- c-BN:Se (F-43m) with Se_N on 1.56% of N sites, 1.3×10²¹ cm⁻³, neutral dopants on a regular lattice, r2SCAN cell of the dopant-free crystal: r2SCAN (remark: the same calculation in HSE06 missed its lab check) SOC-induced change in the optical effective mass (undoped host, rigid-band approximation, same electron concentration) 0.0 %
- AlN [No. 216], [100] tensile deformation with full transverse and shear relaxation: r2SCAN (remark: past the first instability in r2SCAN; on a coarse k-mesh that may miss the band edges) band gap at the r2SCAN maximum stress 0.00 eV
- the gas-phase ligand exchange GaH2(CH3) + BH3 → GaH3 + BH2CH3: collision-limit rate theory on PW6B95-D3(BJ)//ωB97X-D3(BJ) (remark: not checked against measurements; no saddle was found, and the real rate may be far lower; the pair may be trapped as a complex) base-10 logarithm of an upper limit to the limiting high-pressure rate constant k_∞ in cm³ molecule⁻¹ s⁻¹ at 100 °C -9.2, base-10 logarithm of an upper limit to the limiting high-pressure rate constant k_∞ in cm³ molecule⁻¹ s⁻¹ at 200 °C -9.1, base-10 logarithm of an upper limit to the limiting high-pressure rate constant k_∞ in cm³ molecule⁻¹ s⁻¹ at 300 °C -9.1, base-10 logarithm of an upper limit to the limiting high-pressure rate constant k_∞ in cm³ molecule⁻¹ s⁻¹ at 400 °C -9.1
- heavily Ge-doped diamond (Fd-3m, doping concentration 5.5 × 10²¹ cm⁻³, 3.12% of C lattice sites), periodic dopants in the neutral charge state, lattice vectors of the r2SCAN-relaxed undoped host, spin-orbit effects omitted: LAK on r²SCAN geometries (remark: not checked against measurements) number of mobile carriers per dopant in the bands of the host 0.00
- TiCo [No. 221], V_Ti–C complex, C coordinated by 2 Co and 4 Ti, one Co atom displaced from its own site onto the Ti sublattice: r²SCAN+rVV10 on rescaled r²SCAN geometries (remark: not checked against measurements; run without spin, though r2SCAN and PBEsol would make the crystal ferromagnetic; the whole cell distorts, so it may depend much on the cell's size; the whole cell distorts around the lone vacancy, so it may depend much on the cell's size; a site further from the vacancy may bind it more; the lone vacancy reconstructs, with one Co atom moved from its own site to a site of Ti) vacancy trapping energy of interstitial carbon neglecting zero-point energy (positive when trapping is favorable) -0.12 eV, vacancy trap binding energy for the carbon interstitial (attraction positive, r2SCAN ZPVE included) -0.12 eV
- gas-phase silylation Ir(acac)(cod) + SiH2Cl2 → Ir(SiHCl2)(cod) + Hacac, Hacac: acetylacetone (enol), acac: acetylacetonate, cod: 1,5-cyclooctadiene: ωB97M-V//ωB97X-D3(BJ) Eckart κ(T) for the highest transition state at T = 100 °C 1, Eckart κ(T) for the highest transition state at T = 200 °C 1, Eckart κ(T) for the highest transition state at T = 300 °C 1, Eckart κ(T) for the highest transition state at T = 400 °C 1
- monoclinic HfO2(-111) fluorinated to 18.3 F atoms/nm², C atom (bonded to 3 H and C; one of 2 alike) of intact adsorbed acetone, adsorbed at an areal density of 0.76/nm²: PBEsol ΔSCF on r²SCAN+rVV10 geometries (remark: not checked against measurements; the surface is metastable, as it has a lower form; a bond of the surface opens) C 1s chemical shift with respect to C bonded to 3 H and C in acetone vapor 0.43 eV
- MoSi2 [No. 139], vacancy-mediated migration of Zr, Mo sublattice, paired with V_Mo, rich limits at the elemental references or the onset of spontaneous vacancy formation, other compounds not considered: PBEsol on r²SCAN geometries (remark: the same calculation in r2SCAN missed its lab check; may not be converged with the cell's size; an upper bound; diffusion in real samples may be far faster) diffusion activation energy at the equilibrium vacancy concentration under Mo-rich conditions 9.73 eV, diffusion activation energy at the equilibrium vacancy concentration under Si-rich conditions 7.93 eV
- AlClF* → AlCl* + F* on the Al-terminated NiAl(100) surface: harmonic transition-state theory on RPBE//rev-vdW-DF2 log10 of the forward rate constant in s⁻¹ at 200 °C 9.3, log10 of the forward rate constant in s⁻¹ at 300 °C 10.0, log10 of the forward rate constant in s⁻¹ at 400 °C 10.4, 300 °C reverse rate constant per site at unit coverages, log10(k/s⁻¹) 4.7
- rock-salt GaN co-doped with 6.25 at.% Zn and 2.08 at.% W (cation basis), 0 GPa, Ga44Zn3WN48 quasirandom supercell, single configuration: r²SCAN+rVV10 (remark: the same calculation in HSE06 missed its lab check) calculated band gap (counting any defect levels) 1.12 eV
- baddeleyite (ZrO2), N-Sc pair (N(O)–Sc(Zr)), charge -1, spin 1/2, on the O site with 4 Zr at a mean 2.21 Å, about C1 symmetry, nucleus: Sc with 6 O at 2.03 to 2.26 Å and 1 N at 2.56 Å, part of the defect, 2.56 Å from the atom with the most spin: HSE06 (remark: transition-metal guests' couplings missed their lab check; this charge is never the stable one) smallest-magnitude principal value of the ⁴⁵Sc hyperfine tensor -6.86 MHz, ⁴⁵Sc A-tensor principal component of intermediate magnitude -7.12 MHz, principal ⁴⁵Sc hyperfine coupling constant (largest in magnitude) 9.52 MHz, core-polarization contribution to the ⁴⁵Sc isotropic hyperfine coupling constant -1.93 MHz
- gas-phase ion-pair formation e⁻ + Ti(NMe2)3(OSiH3) → Ti(NMe2)3⁺ + SiH3O⁻ + e⁻: B2GP-PLYP-D3(BJ)//ωB97X-D3(BJ) (remark: not checked against measurements) thermodynamic energy threshold E_thr at 0 K 7.77 eV
- In-Ga-O in the amorphous phase (In:Ga at. ratio 1:5), Ga atom (bonded to 5 O at 1.84 to 2.09 Å), defect-free, melt-quenched sample 4: r²SCAN with semicore states (remark: such values missed their lab check; a learned potential made the glass) C_Q(⁷¹Ga) 12.5 MHz
- Si substituting for Al at the coincidence interface of Al-terminated θ-CuAl2(001) with Ti(0001), A = 1.08 nm² per solute, coincidence lattice of 3:15 surface meshes, azimuthal rotation 15°, Ti strained by 0.1% and -3.6%: r2SCAN (remark: this method missed its lab check; an idealized interface, with no sites tried inside the Ti; the partner has distorted; may depend strongly on the coverage; the host has moments that may be an artifact; the interface was relaxed in a higher electronic state; the fracture surfaces are metastable; the conductor would break within itself first) Rice-Wang strengthening energy per solute atom (positive = strengthening, negative = embrittling), solute remaining on the Ti surface 0.07 eV, work of separation with solute minus that without, per area (solute on the Ti side of the fracture) 0.01 J/m2
- Mo(110), with half a layer of O in threefold hollows (2×1), C atom (bonded to 3 H and C; C-C 1.51 Å) of intact adsorbed Hf(NEtMe)4, coverage 0.55 per nm²: RPBE ΔSCF on r²SCAN+rVV10 geometries (remark: not checked against measurements; at best metastable, as a reacted form is lower) core-level C 1s binding-energy shift (relative to C bonded to 3 H and C in gaseous Hf(NEtMe)4, after adding the adsorbate-free surface's work function) -0.95 eV
- cleavage of the Si–C bond in SiF3-CH2CH2SiH3 (model cluster for SiC or SiCO) by aqueous OH⁻, 3 additional explicit water molecules, 1 M etchant, associative mechanism: ωB97M-V/C-PCM//B3LYP-D4 (remark: this method missed its lab check) ΔG of the reactant complex vs. separated reactants (25 °C) 38.8 kJ/mol, Gibbs free energy of the intermediate (adduct) relative to the separated reactants at 25 °C -56.1 kJ/mol, G(TS2) − G(separated reactants), Si–O forming, Si–C breaking, H transfer, 25 °C 83.4 kJ/mol, free energy of the product complex with respect to the isolated reactants at 25 °C -157.6 kJ/mol
- (0001) face of β-Si3N4 bearing 6.0 NH2 and 6.0 NH per 100 Å², reaction Ga-N-H* + SiH2I2 → Ga-N-SiH2I* + HI (next cycle's ligand exchange; following N-H* + GaMe3 → N-GaMe2* + CH4 and then N-GaMe2* + NH3 → N-GaMe(NH2)* + CH4 and then N-GaMe(NH2)* + NH3 → N-Ga(NH2)2* + CH4; the grafted Ga is bonded to one N and one NH2 of the surface), simulation cell of area 1.50 nm²: rev-vdW-DF2//r²SCAN+rVV10 (remark: r2SCAN+rVV10 missed its lab check on barriers; a higher saddle may lie on the way) intrinsic activation energy (adsorbed state to transition state) 1.37 eV, relative energy of the TS (separated reactants = 0) -0.19 eV, backward barrier from an intermediate 1.36 eV, effective activation barrier E_eff (maximum height of any state above any preceding state, desorption included) 1.42 eV
- single Zr atom on freestanding 1T-SnS2 monolayer with two S vacancies at nearest sites on opposite faces: r²SCAN+rVV10 (remark: this method missed its lab check) transition-state energy for penetration relative to the free atom -5.85 eV, formation energy of the pass-through transition state, referenced to bulk Zr 0.11 eV, energy relative to an adatom on the pristine sheet at the transition state for passing through 0.28 eV
- Al(CH3)3 adsorbed on Al-terminated RuAl(100) precovered with 2.5 Me-amd per nm², 1.61 nm² cell, Me-amd: N,N'-dimethylacetamidinate: r²SCAN+rVV10//rev-vdW-DF2 (remark: the same calculation in rev-vdW-DF2 missed its lab check on clean surfaces; the clean surface's cell may differ in width) adsorption energy penalty vs. the clean surface (positive = weaker binding) 0.40 eV
- gaseous TiCl2(OEt), name: dichloro(ethoxo)titanium: binary-encounter-Bethe (BEB) theory on G0W0 levels//ωB97X-D3(BJ) (remark: not checked against measurements) total ionization cross section at an incident electron energy of 70 eV 17.7 Å², total ionization cross section at an incident electron energy of 100 eV 17.3 Å², total ionization cross section at an incident electron energy of 200 eV 13.9 Å², total ionization cross section at an incident electron energy of 500 eV 8.18 Å², total ionization cross section at an incident electron energy of 1000 eV 4.97 Å²
- interstitial Si atom in the vicinity of the SiO2/Si3N4 interface, site 2.4 Å deep on the a-Si3N4 side of interface 1, coordination 2 N + 1 O + 1 Si for q = +2, 2 N + 1 Si for q = -2: HSE06 (remark: one site in one model; a metastable level; includes a wider rearrangement of the stack; the defect moves or rebonds away from this site; its depth differs with its charge; this method missed its lab check) ε(0/-1) − E_VBM, a-Si3N4 3.32 eV, E_c − E(0/-1), amorphous Si3N4 1.12 eV, ε(0/-1) − E_VBM, a-SiO2 5.74 eV, E_c − E(0/-1), amorphous SiO2 1.73 eV, ε(-1/-2) − E_VBM, a-Si3N4 3.27 eV, E_c − E(-1/-2), amorphous Si3N4 1.17 eV
- BN [F-43m], Cr on B's site, charge -2, spin 5/2, about Td symmetry, nucleus: Cr with 4 N at 1.88 Å, part of the defect and with the most spin: DD-PBE0 on HSE06 geometries (remark: not checked against measurements) nuclear quadrupole coupling e²qQ/h of ⁵³Cr 0.00 MHz
- amorphous HfAl2O5, reaction Hf-O + H2 → Hf-H + H-O of one molecule with one Hf-O bond, at one 1.93 Å bond picked for a low transition state, with the attacked Hf bonded to 7 O, and the leaving O to 2 Hf at an angle of 150° to the bond, at the transition state: r²SCAN+rVV10 (remark: a learned potential made the glass; the attacked bond doesn't fully break) attacked-Hf Bader charge 2.55 e, atoms-in-molecules (AIM) net charge of the leaving oxygen -1.26 e, Bader charge on the attacking H atom of the molecule -0.49 e, Bader charge q(H) of the transferred atom 0.51 e
- a-Al2O3/a-SiO2 stack, O atom (bonded to 1 Si at 1.70 Å and 2 Al at 1.85 to 1.94 Å; 4.7 Å from the defect's centre; 0.8 Å into the amorphous Al2O3 from the interface) at an O vacancy (charge +2; 2.6 Å into the amorphous Al2O3 from the interface) in a stack: HSE06 ΔSCF (remark: atoms' shifts narrowly missed their lab check; one small model of the interface) defect-induced shift in the O 1s binding energy of the same atom 2.85 eV
- the gas-phase dissociative ionization e⁻ + WO2(OtBu)2 → WO2(OtBu)⁺ + OtBu + 2 e⁻: B2GP-PLYP-D3(BJ)//ωB97X-D3(BJ) (remark: not checked against measurements) thermodynamic energy threshold E_thr at 0 K 13.22 eV
- surface reaction Al(C2H5)3* + ZrCl4* → Al(C2H5)3Cl* + ZrCl3* on Al-terminated D0_23-ZrAl3(110): RPBE//rev-vdW-DF2 (remark: further bonds break past the saddle) activation energy E_a (reference: reactants adsorbed separately) 1.43 eV
- fluorinated bixbyite In2O3(111) at 10.1 F/nm², etch step *InF3 + *O + HF(g) + HF(g) → *InF3-F + *O-H + HF(g) (HF splitting its H-F bond over InF3 and O, with a second HF as the proton's relay), at a site with one In that starts bonded to O at 2.09, O at 2.17, O at 2.29, F at 2.11, F at 2.16 and F at 2.24 Å, 1.78 nm² cell: r²SCAN+rVV10 (remark: a surface atom is also pulled from its site; the surface has many forms, and lower ones may exist) d(In–F) of the new bond in the product 1.98 angstrom, d(O–H) of the new bond in the product 1.00 angstrom
- gas-phase reaction Mo(CO)5(CNMe) → Mo(CO)5 + CNMe, CNMe: methyl isocyanide: ωB97M-V//PBE0-D3(BJ) (remark: this method missed its lab check) Gibbs free energy change of the reaction at 700 K and 1 bar 63 kJ/mol
- As2Se3 (amorphous), one He atom, lowest-energy site in one cell, centered 3.1 Å from the nearest atom of the pristine glass, shortest contact He–As 3.20 Å: rev-vdW-DF2 on r²SCAN+rVV10 geometries (remark: not checked against measurements; a learned potential made the glass) dissolution energy (referenced to the free gas, negative if favorable) 0.02 eV
- amorphous In-Zn oxide (In:Zn = 1:2), O atom (bonded to 2 In and 2 Zn; 3.62 Å from the defect) at interstitial H (charge +1; as a hydroxyl; nearest metals Zn at 2.3 Å, Zn at 2.4 Å, Zn at 2.5 Å, In at 2.6 Å and Zn at 2.7 Å): LAK on r²SCAN geometries (remark: such values missed their lab check; a learned potential made the glass; includes a lasting rearrangement of the glass) ¹⁷O quadrupole coupling constant (C_Q) -3.06 MHz
- reaction of SnCl2 with HI to form SnClI and HCl in the gas phase: transition-state theory with Eckart tunneling on PW6B95-D3(BJ)//ωB97X-D3(BJ) (remark: the same calculation in ωB97M-V missed its lab check on rates; overstated, as the saddle lies below the reactants) log10(k_∞/cm³ molecule⁻¹ s⁻¹) at 100 °C -11.5, log10(k_∞/cm³ molecule⁻¹ s⁻¹) at 200 °C -11.8, log10(k_∞/cm³ molecule⁻¹ s⁻¹) at 300 °C -12.0, log10(k_∞/cm³ molecule⁻¹ s⁻¹) at 400 °C -12.1
- CaF2 [Fm-3m], O on F's site, net spin 1 μB at charge +2 and 0 μB at charge +1: HISS (remark: such barriers missed their lab check, and real ones can be far lower) classical hole trapping barrier from configuration-coordinate potential energy curves, defect charge +1 before capture 0.06 eV, Marcus barrier height for hole trapping at the defect with charge +1 0.07 eV